[LDA on r2SCAN+rVV10 geometries] freestanding (110)-oriented tetragonal ZrO2 (P42/nmc) thin film with a thickness of 6 cation layers, NH3 adsorbed on both surfaces at 2 per 26 Å² each, indexed to lattice parameters 3.6, 3.6 and 5.2 Å (remark: not checked against measurements): E_rel of the parent crystal (reference: bulk monoclinic P21/c) = 54.7 meV per cation